H interstitial in an amorphous In-Si mixed oxide (In:Si = 14:1 by moles of metal), sample #5, 152 atoms by DD-PBE0 + transition-state theory with r²SCAN prefactors (remark: a learned potential made the glass; the activation energy is too high, to judge by measurements on In-Ga-Zn oxides) → diffusion activation energy of the defect (charge state +1, 100–400 °C) 1.31 eV, log10 of the diffusion pre-exponential factor D$_0$ in cm²/s, charge state +1, 100 to 400 °C -1.7
6.25 cat% La-doped polar orthorhombic HfO$_2$ (Pca21) with charge-compensating vacancies on 1.56% of the oxygen sites and dopants sequentially filling neighboring cation layers perpendicular to the c axis, zero stress, Hf$_{30}$La$_2$O$_{63}$ supercell, single domain, axis 1 ∥ long axis, axis 3 ∥ P (fluorite reference) by PBEsol (remark: not checked against measurements) → piezoelectric constant e$_{33}$ -1.45 C m⁻², piezoelectric constant e$_{31}$ -1.58 C m⁻², piezoelectric constant e$_{32}$ -1.51 C m⁻², piezoelectric constant e$_{15}$ -0.24 C m⁻², piezoelectric constant e$_{24}$ 0.66 C m⁻²
ordered Hf$_{0.5}$Zr$_{0.5}$O$_2$ in Pc, $\mathrm{H_{i}}$–$\mathrm{Ti_{Hf}}$, polar orthorhombic phase, Hf and Zr in alternate (001) planes, charge 0, spin 1/2, about C1 symmetry, nucleus: Hf with 7 O at 2.02 to 2.26 Å, 3.99 Å from the atom with the most spin by PBEsol on HSE06 geometries → net spin within the atom's Voronoi cell 0.002 electrons
single Mg_Rh defect on a site 2.2 Å under the stepped (211) surface of Rh by RPBE on rescaled rev-vdW-DF2 geometries (remark: the same calculation in rev-vdW-DF2 missed its lab check on pure metals) → ΔE$_{sub}$ (Mg from Mg(s), Rh to Rh(s)) -1.03 eV, E$_{seg}$ (vs. equivalent site 4.5 Å deep, negative when this site is preferred) -0.41 eV
bare (111)-oriented bixbyite In$_2$O$_3$ surface, etch step *OH + *OH → *O + H2O(g) (H2O forming from OH and a neighbouring OH; once the site has reacted with 2 HCl), 1.78 nm² supercell by r²SCAN+rVV10 → O-H distance at the transition state (a bond that the reaction forms) 1.10 Å, scissile O–H bond length in the transition structure 1.43 Å, O-In distance at the transition state (a bond that the reaction breaks, shortest of 3) 2.37 Å, O-In distance at the transition state (a bond that the reaction breaks, longest of 3) 3.81 Å, ν$_{imag}$(TS) (lower bound) 313 1/cm
a-SiO$_2$ after densification, reaction Si-O + H2 → Si-H + H-O of one molecule with one Si-O bond, state: pre-reaction complex, site: one bond selected for low TS energy, length: 1.65 Å, attacked Si neighbours: 4 O, leaving O neighbours: 2 Si, bond angle at leaving O: 124° by r²SCAN+rVV10 (remark: the glass is a bond-switching model) → distance between the attacked Si and the leaving O 1.66 Å, distance of the molecule's attacking hydrogen atom from the attacked silicon atom 2.81 Å, internuclear distance r between the attacking and transferred H atoms of the molecule 0.74 Å, leaving O–transferred H separation 2.28 Å
α-Ga2O3 (R-3c) with Al on 3.12% of the Ga sites (1.3×10²¹ cm⁻³), periodic array of neutral dopants, at the undoped r2SCAN lattice, no spin-orbit coupling by LAK on r²SCAN geometries (remark: not checked against measurements) → conduction-band velocity normalised to the undoped value, after correction for supercell folding, at the energy to which one electron per dopant would fill the band 0.99, conduction-band spectral weight after unfolding, at the energy one electron per impurity atom would reach 99 %, projection of the conduction band onto Al atoms at the Fermi energy for one electron per dopant atom 0.4 %, pre-doping CB weight on the replaced atom at E$_F$ for 1 e⁻ per dopant 1.7 %
Hf(OtBu)4 adsorbed on Si0.5Ge0.5(100)-(2×1), with one H on each dimer atom, coverage 0.41 per nm², intact by RPBE-D3//r²SCAN+rVV10 (remark: not checked against measurements; one random arrangement of the alloy) → E$_{slab}$+ads − E$_{slab}$ − E$_{ads}$,free -0.69 eV
WSi$_2$ in I4/mmm, unsupported 1.14-nm-thick nanosheet with (110) faces, made, slab of 5 atomic layers, ordered H adlayer (5.6 atoms/nm²) on the top surface by RPBE on rescaled r²SCAN geometries (remark: this method missed its lab check on elements' work functions) → average work function of the top and bottom surfaces 4.64 eV
Zr_1 on Mo(100) by RPBE (remark: the same calculation in r2SCAN+rVV10 missed its lab check on metal adatoms) → adatom binding energy relative to the free atom (negative = bound) -6.240 eV
m-HfO$_2$, $\mathrm{W_{Hf}}$–$\mathrm{Si_{Hf}}$, charge state +1, C1 symmetry by PBEsol at r²SCAN's lattice → average Si–O bond length over 3 bonds to the defect Si 1.676 Å
Ir(EtCp)(CO)2 adsorbed on Ir(111) precovered with 7.4 O per nm², 1.61 nm² cell by optB88-vdW//rev-vdW-DF2 (remark: the same calculation in rev-vdW-DF2 missed its lab check on clean surfaces; an adsorbate's ring lies on the surface, and has nearly left its metal) → ΔE$_{ads}$ relative to the clean surface (positive = weaker adsorption) 1.67 eV
TiCl$_4$ on CH$_3$-covered, Al-terminated Al$_3$Ti(110) (CH$_3$ coverage 7.1 nm⁻²), 1.4 nm² surface supercell by optB88-vdW//rev-vdW-DF2 (remark: the layer has a lower arrangement that the search missed; the layer is metastable; a rough estimate, and no saddle) → E$_{barrier}$ for adlayer penetration, from the gas phase 0.54 eV
adsorbed Mn monomer on compressively strained Cu(110) (1.5%, biaxial) by PBEsol (remark: not checked against measurements) → E$_d$ (hopping, easiest direction) 0.175 eV, hopping barrier in the direction with the second-lowest diffusion barrier 1.206 eV, activation barrier for atomic exchange between the adatom and the surface layer 0.208 eV
reaction RuCp2* + H* → Ru(Cp)* + CpH* on Al-terminated RuAl(100) precovered with 16.1 H per nm², 1.61 nm² surface supercell by rev-vdW-DF2 (remark: this method missed its lab check on clean surfaces' barriers; the layer rearranges into a higher form than its reference, and a lower one may exist; DFT didn't follow the whole path) → E$_{TS}$ − E$_{IS}$, with the reactants adsorbed separately as the initial state 1.58 eV
ordered In$_{0.25}$Al$_{0.75}$As in P$\bar{4}$3m, point defect $\mathrm{Ba_{In}}$, chemically ordered alloy by HSE06 (remark: a charge may not be stable; not checked against measurements) → E(+2/+1) - E$_{VBM}$ 0.07 eV, E$_{CBM}$ - E(+2/+1) 2.08 eV